rev-vdW-DF2 run on solid C4ClF10Sb (SMILES FC(F)(F)[C](F)(F)[Sb]([Cl])[C](F)(F)C(F)(F)F), molecular solid, P21/c, 4 f.u. per primitive cell (remark: this method missed its lab check on differences between like compounds; the crystal's bond lengths may be wrong, to judge by measurements) finished: zero-point energy contribution to the sublimation enthalpy = -2.1 kJ mol⁻¹
rev-vdW-DF2 run on solid Cr(C6H5F)(CO)3 (C6H5F has SMILES Fc1ccccc1), molecular solid, P21/c, 4 f.u. per primitive cell (remark: this method missed its lab check on differences between like compounds) finished: zero-point energy contribution to the sublimation enthalpy = -4.2 kJ mol⁻¹